Calculations on B-type Sc2O3 (C2/m) (at 3 GPa) with HSE06 yield a computed band gap of 5.29 eV. As measured, Sc2O3 (Ia-3) at ambient pressure has a band gap of 6.0 eV (approximate).
Calculations on Cd2Sn2AsSb3 (C2) (-1.5% biaxial strain in the (100) plane) with PET-MAD-S 1.6 (machine-learned potential) yield a volume of 32.7 Å³ per atom.